First-principles data

- NaMg2InSe4 in I-42m, (100) surface, 15.6 Å film: HSE mean distance to the nearest neighbour 2.574 Å, distance between the film's outermost nuclei 15.58 Å, shortest distance between two atoms 2.439 Å